{"formula": "LiHgB2", "sg": "P-6m2", "case": "at 6 GPa", "xc": "DFT (PBE)", "density of states within about 0.2 eV of the Fermi energy [states/eV per atom]": 0.302, "Fermi-surface average of vF [10⁵ m/s]": 6.090}
{"formula": "hcp V", "xc": "DFT (PBE)", "density of states within about 0.2 eV of the Fermi energy [states/eV per atom]": 1.779}
{"formula": "VAsCl", "sg": "P3m1, no. 156", "case": "+3% (0001) biaxial strain", "xc": "DFT (r2SCAN)", "density of states within about 0.2 eV of the Fermi energy [states/eV per atom]": 0.533, "spin polarization P close to the Fermi level [%]": 48.29, "maximum local spin moment [μ_B]": 1.095}
{"formula": "MnFePt2Ni4 intermetallic", "sg": "Pmm2, no. 25", "xc": "DFT (PBE)", "density of states within about 0.2 eV of the Fermi energy [states/eV per atom]": 0.699, "spin polarization P close to the Fermi level [%]": -33.11, "maximum local spin moment [μ_B]": 3.561}
{"formula": "Cu2TlSe2", "sg": "I4/mmm", "case": "+2.4% biaxial strain in the (100) plane", "xc": "LDA (VWN)", "density of states within about 0.2 eV of the Fermi energy [states/eV per atom]": 0.442}
{"formula": "yttrium platinum cadmium phosphide YPt2CdP", "sg": "P4/nmm, no. 129", "xc": "DFT-LDA", "density of states within about 0.2 eV of the Fermi energy [states/eV per atom]": 0.470}
{"formula": "Ni4PtSi3", "sg": "R3", "case": "on the lattice of Ni4GeSi3", "xc": "DFT (r2SCAN)", "density of states within about 0.2 eV of the Fermi energy [states/eV per atom]": 0.440}
{"formula": "SrSbP", "sg": "P4/nmm, no. 129", "case": "+0.8% (001) biaxial strain", "xc": "DFT (r2SCAN)", "remark": "doubtful: the k-mesh, or the interpolation on it, may be too coarse", "density of states within about 0.2 eV of the Fermi energy [states/eV per atom]": 0.092}
{"formula": "palladium nickel silicide PdNi3Si2", "sg": "P-3m1, no. 164", "case": "pressure: 3 GPa", "xc": "DFT (PBE)", "density of states within about 0.2 eV of the Fermi energy [states/eV per atom]": 0.546}
{"formula": "calcium cadmium germanide CaCdGe", "sg": "P-62m, no. 189", "xc": "DFT-LDA", "remark": "doubtful", "density of states within about 0.2 eV of the Fermi energy [states/eV per atom]": 0.132}
{"formula": "hafnium platinum silicide HfPtSi2", "sg": "Pmc2_1, no. 26", "case": "-3.6% (010) biaxial strain", "xc": "DFT-LDA", "remark": "doubtful: it relaxed to a cell whose proportions differ from the given one's by over 8%", "density of states within about 0.2 eV of the Fermi energy [states/eV per atom]": 0.430, "E_strain [meV per atom]": 26.98, "mean in-plane normal stress in the tension-positive convention [GPa]": -8.262}
{"formula": "ordered Ta0.2Nb0.8P", "sg": "C2/m, no. 12", "xc": "DFT (r2SCAN)", "density of states within about 0.2 eV of the Fermi energy [states/eV per atom]": 0.605}